{"formula": "MoZnN2", "sg": "P63/mmc", "xc": "SG4", "mean high-frequency relative permittivity": 14.31, "zero-frequency electronic refractive index (directional average)": 3.783}
{"formula": "HgZn2MgSSe3", "sg": "Pm", "xc": "DFT-PBEsol", "remark": "doubtful", "mean high-frequency relative permittivity": 7.769, "zero-frequency electronic refractive index (directional average)": 2.787}
{"formula": "CoVSi", "sg": "F-43m", "xc": "DFT-PBEsol", "remark": "doubtful", "mean high-frequency relative permittivity": 28.16, "zero-frequency electronic refractive index (directional average)": 5.306}
{"formula": "In2ScYN4", "sg": "C2/m", "xc": "DFT (r2SCAN)", "mean high-frequency relative permittivity": 8.601, "zero-frequency electronic refractive index (directional average)": 2.933}
{"formula": "Al7P4SbAs2", "sg": "P1", "xc": "DFT-PBEsol", "mean high-frequency relative permittivity": 9.371, "zero-frequency electronic refractive index (directional average)": 3.061}
{"formula": "Bi3Sr4Li4Sb", "sg": "I4mm", "xc": "DFT-PBEsol", "remark": "doubtful", "mean high-frequency relative permittivity": 12.03, "zero-frequency electronic refractive index (directional average)": 3.468}
{"formula": "Zn2Si2PSb3", "sg": "C2", "xc": "DFT-PBEsol", "remark": "doubtful", "mean high-frequency relative permittivity": 16.24, "zero-frequency electronic refractive index (directional average)": 4.030}
{"formula": "HgAg2SiS4", "sg": "I-42m", "xc": "DFT-PBEsol", "remark": "doubtful", "mean high-frequency relative permittivity": 8.492, "zero-frequency electronic refractive index (directional average)": 2.914}
{"formula": "GaRbSbH", "sg": "P3m1", "xc": "N12", "remark": "doubtful", "mean high-frequency relative permittivity": 11.46, "zero-frequency electronic refractive index (directional average)": 3.385}
{"formula": "Be3Ba3AsP2H3", "sg": "R3", "xc": "DFT-PBEsol", "mean high-frequency relative permittivity": 9.544, "zero-frequency electronic refractive index (directional average)": 3.089}
{"formula": "ordered Sn0.5Ge0.5N", "sg": "Ima2", "xc": "DFT-PBEsol", "mean high-frequency relative permittivity": 10.35, "zero-frequency electronic refractive index (directional average)": 3.216}
{"formula": "BiLaCa2O6", "sg": "R-3", "xc": "DFT-PBEsol", "mean high-frequency relative permittivity": 4.596, "zero-frequency electronic refractive index (directional average)": 2.144}
{"formula": "HgBe3TeS3", "sg": "R3m", "xc": "DFT-PBEsol", "remark": "doubtful", "mean high-frequency relative permittivity": 7.459, "zero-frequency electronic refractive index (directional average)": 2.731}
{"formula": "IrPbNaH6", "sg": "F-43m", "xc": "DFT (LDA)", "mean high-frequency relative permittivity": 5.742, "zero-frequency electronic refractive index (directional average)": 2.396, "ne − no": 0.000}
{"formula": "Ca3BaSb2O", "sg": "I4mm", "xc": "HLE16", "mean high-frequency relative permittivity": 7.490, "zero-frequency electronic refractive index (directional average)": 2.737}
{"formula": "Sc2O2ClBr", "sg": "Pmm2", "xc": "N12", "mean high-frequency relative permittivity": 3.735, "zero-frequency electronic refractive index (directional average)": 1.933}
{"formula": "Li2SOH2", "sg": "Pmn21", "xc": "DFT-PBEsol", "mean high-frequency relative permittivity": 3.217, "zero-frequency electronic refractive index (directional average)": 1.794}
{"formula": "Al2SiO5", "sg": "Cmcm", "xc": "DFT-PBEsol", "mean high-frequency relative permittivity": 3.146, "zero-frequency electronic refractive index (directional average)": 1.774, "experiment": "Al2SiO5 (phase not stated): refractive index 1.66 (at 589 nm, orthorhombic)"}
{"formula": "K2HfH2F4", "sg": "Amm2", "xc": "DFT-PBEsol", "mean high-frequency relative permittivity": 2.870, "zero-frequency electronic refractive index (directional average)": 1.694}
{"formula": "Tl3AsSeS2", "sg": "Cm", "xc": "DFT-PBEsol", "remark": "doubtful", "mean high-frequency relative permittivity": 12.78, "zero-frequency electronic refractive index (directional average)": 3.574}
{"formula": "Y4CaSrO8", "sg": "Amm2", "xc": "DFT-PBEsol", "mean high-frequency relative permittivity": 4.205, "zero-frequency electronic refractive index (directional average)": 2.051}
{"formula": "SnCa2SiO6", "sg": "C2/m", "xc": "r2SCAN+D3(BJ)-ATM", "mean high-frequency relative permittivity": 3.759, "zero-frequency electronic refractive index (directional average)": 1.939}
{"formula": "LiLuSeS", "sg": "P1", "xc": "DFT-PBEsol", "mean high-frequency relative permittivity": 6.791, "zero-frequency electronic refractive index (directional average)": 2.606}
{"formula": "BaPbAl4O8", "sg": "Pm", "xc": "DFT-PBEsol", "mean high-frequency relative permittivity": 3.386, "zero-frequency electronic refractive index (directional average)": 1.840}
{"formula": "LaK2O6At", "sg": "Fm-3m", "xc": "DFT-PBEsol", "remark": "doubtful", "mean high-frequency relative permittivity": 4.505, "zero-frequency electronic refractive index (directional average)": 2.123}
{"formula": "TiInCu3Se4", "sg": "P-43m", "xc": "DFT-PBEsol", "remark": "doubtful", "mean high-frequency relative permittivity": 10.69, "zero-frequency electronic refractive index (directional average)": 3.269}
{"formula": "RbGeSbBr6", "sg": "P312", "xc": "HLE16", "mean high-frequency relative permittivity": 3.352, "zero-frequency electronic refractive index (directional average)": 1.831, "ne − no": -0.280}
{"formula": "CaPbSn2O6", "sg": "Amm2", "xc": "EV93", "mean high-frequency relative permittivity": 4.459, "zero-frequency electronic refractive index (directional average)": 2.112}
{"formula": "BeCs4AsP", "sg": "R3m", "xc": "DFT (LDA)", "mean high-frequency relative permittivity": 5.514, "zero-frequency electronic refractive index (directional average)": 2.348}
{"formula": "SnSO5", "sg": "C2/c", "xc": "DFT-PBEsol", "mean high-frequency relative permittivity": 3.114, "zero-frequency electronic refractive index (directional average)": 1.764}
{"formula": "Mg4SiGeO8", "sg": "P3m1", "xc": "DFT-PBEsol", "mean high-frequency relative permittivity": 3.051, "zero-frequency electronic refractive index (directional average)": 1.747, "ne − no": 0.048}
{"formula": "InMg2PN4", "sg": "Pmn21", "xc": "DFT-PBEsol", "mean high-frequency relative permittivity": 5.061, "zero-frequency electronic refractive index (directional average)": 2.250}